Simulation summary

B at a Σ = 13 (431)[-111] symmetric tilt GB in body-centred cubic Mo, Γ = 1/1.01 atoms/nm²; DFT-PBEsol (remark: only its sign in r2SCAN was checked against measurements); Rice-Wang change in the work of separation per solute atom (negative if embrittling) (solute at its most stable site on either fracture surface) 0.37 eV
Cl at the Σ5 symmetric tilt grain boundary on the (210) plane with [001] tilt axis in fcc Cu, Γ = 1/0.86 atoms/nm²; RPBE (remark: only its sign in r2SCAN was checked against measurements); Rice-Wang change in the work of separation per solute atom (negative if embrittling) (solute left where the cleavage finds it) -2.68 eV
Ta substituting for Ni at the Σ5 (310)[001] symmetric tilt grain boundary in CsCl-type NiAl, one solute atom per 0.78 nm²; DFT-r2SCAN (remark: not checked against measurements; the host has moments that may be an artifact); Rice-Wang change in the work of separation per solute atom (negative if embrittling) (solute at its most stable site on either fracture surface) 0.66 eV; change in the work of separation per area (solute at its most stable site on either fracture surface) 0.14 J/m²; free-surface segregation energy from a substitutional site in bulk NiAl (negative if bound) (solute at its most stable site on either fracture surface) -1.57 eV
carbon at the coincidence-lattice interface between Ru(0001) and the N-terminated (000-1) face of wurtzite-structure AlN, one impurity atom per 0.76 nm², near-coincidence match of 4:3 surface cells, in-plane rotation 30°, misfit accommodated by straining AlN 0.5% and 0.5%; RPBE (remark: the same calculation in r2SCAN missed its lab check; an idealized interface, with no sites tried inside the AlN); Rice-Wang change in the work of separation per solute atom (negative if embrittling) (solute on the Ru fracture surface) -0.97 eV
Cl substituting for Co at the coincidence interface of B20 CoSi(001) with Ta-terminated WC-type TaN(0001), one solute atom per 1.54 nm², matched at 8:21 surface cells, rotated by 0°, TaN strained by -0.5% and -1.5%; RPBE (remark: the same calculation in r2SCAN missed its lab check; an idealized interface, with no sites tried inside the TaN; the interface was relaxed in a higher electronic state; the host has moments that may be an artifact; the conductor would break within itself first); Rice-Wang change in the work of separation per solute atom (negative if embrittling) (solute on the TaN fracture surface) -5.76 eV
interstitial B at the (131) twin grain boundary in C54-phase TiSi2, 0.73 nm² of boundary area per solute atom, cell axes in order of increasing length a, b, c; DFT-PBEsol (remark: not checked against measurements); Rice-Wang change in the work of separation per solute atom (negative if embrittling) (solute left where the cleavage finds it) 0.61 eV
H at the Σ5 (310)[001] symmetric tilt grain boundary in fcc Ir, one solute atom per 0.94 nm²; DFT-r2SCAN (remark: only its sign was checked against measurements); Rice-Wang change in the work of separation per solute atom (negative if embrittling) (solute at its most stable site on either fracture surface) -1.05 eV; change in the work of separation per area (solute at its most stable site on either fracture surface) -0.18 J/m²
Ru at the Rh/TiN coincidence phase boundary with (111) planes facing each other and Ti-terminated TiN, one impurity atom per 1.00 nm², near-coincidence match of 16:13 surface cells, in-plane rotation 13.9°, misfit accommodated by straining TiN -0.4% and -0.4%; RPBE (remark: the same calculation in r2SCAN missed its lab check; an idealized interface, with no sites tried inside the TiN; the conductor would break within itself first); Rice-Wang change in the work of separation per solute atom (negative if embrittling) (solute on the TiN fracture surface) -0.06 eV
Ge segregated at the Σ7 (21-30)[0001] symmetric tilt grain boundary in hcp Ru, Γ = 1/0.61 atoms/nm²; DFT-r2SCAN (remark: only its sign was checked against measurements; the host has moments that may be an artifact); Rice-Wang change in the work of separation per solute atom (negative if embrittling) (solute left where the cleavage finds it) -1.04 eV; change in the work of separation per area (solute left where the cleavage finds it) -0.27 J/m²
boron substituted for silicon at the (110) twin boundary in MnP-structured NiSi, Γ = 1/0.68 atoms/nm²; RPBE (remark: not checked against measurements; the fracture surfaces are metastable); Rice-Wang change in the work of separation per solute atom (negative if embrittling) (solute left where the cleavage finds it) -0.32 eV
Zn at the Σ5 (310)[001] symmetric tilt grain boundary in fcc Rh, one solute atom per 0.91 nm²; DFT-r2SCAN (remark: only its sign was checked against measurements); Rice-Wang change in the work of separation per solute atom (negative if embrittling) (solute left where the cleavage finds it) -0.18 eV; change in the work of separation per area (solute left where the cleavage finds it) -0.03 J/m²
carbon substituted for silicon at the Σ11 (113)[1-10] symmetrical tilt grain boundary in fluorite-structured CoSi2, Γ = 1/0.94 atoms/nm²; RPBE (remark: not checked against measurements; the fracture surfaces are metastable); Rice-Wang change in the work of separation per solute atom (negative if embrittling) (solute at its most stable site on either fracture surface) -0.44 eV